First-principles data

| Compound | Theory | Remark | ΔE_O [eV] |
|---|---|---|---|
| Rh(111) surface under −1% strain at 60 °C and 100 Pa | RPBE | counted from water less hydrogen | 0.69 |
| Os(0001) at +0.5% strain, 25 °C, 100 Pa | RPBE | counted from water less hydrogen | -0.06 |